Task: estimate the RPBE on r2SCAN geometries result for Re on Pd's site in amorphous Pd80Si20 (mean over sites) (remark: not checked against measurements; a learned potential made the glass; only 1 site gave a value; sites were chosen for an easy hop of the host's atom).
Answer: Em into a neighbouring V_Pd 0.50 eV